Calculated properties

Pt5Zn6 [Immm]; r2SCAN; Pt 5d projected DOS at the Fermi level (states/eV per Pt atom) 0.17; Zn 3d projected DOS at the Fermi level (states/eV per Zn atom) 0.007
La8C3NCl4 [R-3m]; r2SCAN; La 5d projected DOS at the Fermi level (states/eV per La atom) 0.66; La 4f projected DOS at the Fermi level (states/eV per La atom) 0.075; C 2p projected DOS at the Fermi level (states/eV per C atom) 0.049; N 2p projected DOS at the Fermi level (states/eV per N atom) 0.019; Cl 3p projected DOS at the Fermi level (states/eV per Cl atom) 0.027
Sr2Pt3Ga4Sn [P-4m2]; r2SCAN; Sr 4d projected DOS at the Fermi level (states/eV per Sr atom) 0.46; Pt 5d projected DOS at the Fermi level (states/eV per Pt atom) 0.29; Ga 4s projected DOS at the Fermi level (states/eV per Ga atom) 0.057; Ga 4p projected DOS at the Fermi level (states/eV per Ga atom) 0.49; Sn 5s projected DOS at the Fermi level (states/eV per Sn atom) 0.052; Sn 5p projected DOS at the Fermi level (states/eV per Sn atom) 0.24
BiPdPtO6 [P-31c]; r2SCAN; Bi 6s projected DOS at the Fermi level (states/eV per Bi atom) 0.20; Bi 6p projected DOS at the Fermi level (states/eV per Bi atom) 0.024; Pd 4d projected DOS at the Fermi level (states/eV per Pd atom) 0.17; Pt 5d projected DOS at the Fermi level (states/eV per Pt atom) 0.33; O 2p projected DOS at the Fermi level (states/eV per O atom) 0.21